{"formula": "Au2Cu", "sg": "P-3m1", "case": "-0.75% biaxial strain in the (0001) plane", "xc": "AM05", "volume per atom [Å^3/atom]": 15}